Calculated properties

aluminum molybdenum oxide (Al4Mo2O9) (No. 12) / r²SCAN+U / calculated band gap 3.86 eV
magnesium molybdenum oxide (MgMoO3) (No. 2) / r²SCAN+U / shear modulus 72 GPa / Young's modulus 188 GPa
lutetium hafnium vanadium oxide (Lu3HfV4O12) (No. 11) / r²SCAN / volume 10.8 Å³/atom
Sr2LaAl3Sn2O12 (No. 142) / r²SCAN+rVV10 / volume 12.8 Å³/atom
molybdenum aluminum germanide (MoAlGe) (No. 63) / r²SCAN / formation energy -0.13 eV/atom
ordered Cd0.5Zn0.5SnO3 (No. 148) / r²SCAN / shear modulus 35 GPa / Young's modulus 98 GPa
lithium titanium tantalum nitride (LiTiTa3N5) (No. 12) / r²SCAN (remark: the magnetic order is undecided) / largest atomic moment 0.12 μB / magnetisation 0.01 T / size of the spin polarisation at Fermi level 14 % / lead of parallel spins over the best other order 0.7 meV per magnetic atom
GaSi3Sb (No. 9) / HSE06 with spin-orbit coupling / excess of the least direct gap over the band gap by HSE06 with spin-orbit coupling 0.76 eV / narrowing of HSE06's band gap by spin-orbit coupling 0.06 eV
zinc beryllium oxide (ZnBeO2) (No. 33), neutral O monovacancy (V_O), O-rich / HSE06 / formation energy 5.13 eV
NaBa2YTi4O12 (No. 13) / HSE06 / calculated band gap 5.78 eV
chromium niobium sulfide (Cr3Nb9S16) (No. 164) / r²SCAN / calculated band gap 0.00 eV
lithium tin oxide (Li2Sn3O7) (No. 5) / G0W0 with spin-orbit coupling / calculated band gap 4.20 eV